compound  space group  method  bulk modulus [GPa]
monoclinic MoPdTe4  P2_1/c, No. 14  SevenNet-0 (machine-learned potential)  66
tetragonal SrCu2S2  I4/mmm, No. 139  optB88-vdW  74
Li3In  I4/mmm  rev-vdW-DF2  25
orthorhombic Ti5Mg3  Cmmm, No. 65  EAM (force field)  105